formula	space group	case	method	remark	result
Ca2Ir4GaSi3	P-4m2	-	DFT-r2SCAN	-	formation energy -0.9 eV/atom
RuTiSr2O6	P4/mmm	P4/mmm configuration, 67% heteroatomic pairs	DFT-r2SCAN	doubtful	relative energy vs. Fm-3m ordering 25.19 meV per atom